otherwise H-passivated GaN(0001) slab in which one In replaces the nearest like top-layer atom not bonded to the reactive site, reaction NH3(g) + CH3* → NH2* + CH4(g) (exchange with a surface group; the molecule's H atom bonds to the surface group's C atom, and the rest of the molecule stays on the surface) at a surface Ga atom, H coverage of 3/4 monolayer, adjacent Ga-H group, surface supercell of 1.05 nm² by r²SCAN+rVV10 (remark: not checked against measurements; includes a rearrangement after desorption) -> desorption energy of the gaseous product -0.11 eV
monolayer SnTe in the SnS structure, ε_xx = ε_yy = -2%, non-polar configuration with a and b of the polar phase by HSE06 on r²SCAN+rVV10 geometries (remark: not checked against measurements) -> relative energy (polar phase set to zero) 2.92 meV per 4-atom cell